Calculated properties

crystal & symmetry & system & method & remark & result \\
\hline
GaMgN(1 0 0) surface & #129 & t_film = 6.3 Å & PBEsol+D3(BJ) & - & near-Fermi-level density of states (DOS, window half-width ≈ 0.2 eV) 0.175 states/eV per atom \\
PdPtSe4(0 1 0) surface & #14 & t_film = 8.9 Å & PBE & doubtful: it includes the strain energy of another functional's geometry & E_surf 0.49 J/m2 \\
YLa3O4I4 & #107 & - & PBE+D3(BJ) & - & average electronic part of the relative permittivity 4.983; orientationally averaged refractive index in the long-wavelength limit 2.232; birefringence Δn (n_e − n_o) -0.142 \\
Co2MnSi & - & (110) thin film, approximately 8 Å thick, with Ni on the outermost Co sites & r2SCAN & - & WF 4.77 eV \\
TaNbRu6 & P4/mmm & Ir substituting for Ru (next to 8 Ru and 4 Ta), 1 in 24 & PBEsol & - & energy of substitution -0.81 eV \\
indium antimonide (InSb) & - & neutral indium self-interstitial (In_i), In-rich limit, 32-atom supercell & PBE & doubtful & defect formation energy 1.10 eV \\
MoZrS3Te & #156 & neutral sulfur vacancy (V_S) (site 1 of 6), vs. pure elements, 36 atoms/cell & LDA & doubtful: it includes the strain energy of another functional's geometry & defect formation energy 2.69 eV \\
Zr2N & P42/mnm & - & vdW-DF-cx & doubtful: it includes the strain energy of another functional's geometry & formation energy from the elements -1.41 eV/atom \\
NiFeMn(1 1 0) surface & #47 & t_film = 8.0 Å & MACE-MPA-0 (machine-learned potential) & - & E_surf 2.13 J/m2 \\
TiNbO4 & Cmmm & (010) surface, 6.8 Å film & PBE & - & E_surf 0.46 J/m2 \\
Zn4Si3GeN8 & #1 & - & r2SCAN & - & length of lattice vector a 5.066 Å; lattice parameter b 5.289 Å; lattice constant c 6.303 Å \\
wurtzite cadmium telluride & - & neutral tellurium-on-cadmium antisite (Te_Cd), 36 atoms per supercell & r2SCAN & - & average outward breathing displacement of the defect's nearest neighbours 0.204 Å; maximum atomic displacement in the host lattice 0.290 Å \\